Computed values

CsTbZnSe3 (Cmcm), Fe on Zn's site by DD-RSH-CAM (remark: 4f levels left out) → (+1/0) donor level above the valence band 0.95 eV, (+1/0) donor level below the conduction band 2.63 eV, (0/-1) acceptor level above the valence band 3.45 eV, (0/-1) acceptor level below the conduction band 0.13 eV
BeZnSi2As4 (#82), lithium atom occupying a zinc lattice site (Li_Zn) by DD-RSH-CAM → (0/-1) acceptor level above the valence band 0.05 eV, (0/-1) acceptor level below the conduction band 1.71 eV
BaSr2AlO4F (#140), aluminum vacancy (V_Al) by r2SCAN with HSE06 band edges → (0/-1) acceptor level above the valence band 1.67 eV, (0/-1) acceptor level below the conduction band 4.45 eV, (-2/-3) triple acceptor level above the valence band 2.52 eV, (-2/-3) triple acceptor level below the conduction band 3.59 eV
Sr2BN2F (Pnma), Be on B's site by r2SCAN with HSE06 band edges → (0/-1) acceptor level above the valence band 1.03 eV, (0/-1) acceptor level below the conduction band 2.71 eV